NO adsorbed on Ir(111) precovered with 2.5 Me-amd per nm², 1.61 nm² cell, Me-amd: N,N'-dimethylacetamidinate | rev-vdW-DF2 (remark: this method missed its lab check on clean surfaces) | adsorption energy (negative if bound): -2.49 eV
the reaction CH3OH* → CH3O* + H* on Ru(10-15) precovered with 1.8 acac per nm², 1.69 nm² cell, acac: acetylacetonate | harmonic transition-state theory on r2SCAN+rVV10//rev-vdW-DF2 (remark: the same calculation in rev-vdW-DF2 missed its lab check on clean surfaces' barriers; the barrier may be too high, as the path starts above the reactants' lowest state) | log10 of the forward rate constant in s⁻¹ (200 °C): 0.8 | log10 of the forward rate constant in s⁻¹ (300 °C): 3.0 | log10 of the forward rate constant in s⁻¹ (400 °C): 4.5 | log10 of the backward rate constant in s⁻¹ (300 °C, per site at unit coverages): -4.0
zinc-blende CdTe (space group F-43m), Ru on Cd's site | DD-RSH-CAM | zero phonon line (hole capture at charge -1): 1.26 eV | relaxation energy (hole capture at charge -1): 0.14 eV | emission peak if radiative (hole capture at charge -1): 1.13 eV | emission width at 300 K (hole capture at charge -1): 0.20 eV
surface reaction Pt(CH2CHCH2)* + O* ⟶ Pt(CH2CCH2)* + OH* on the Pt(111) slab | rev-vdW-DF2 (remark: this method puts whole depositions too far uphill) | reaction energy (each species adsorbed separately): 0.30 eV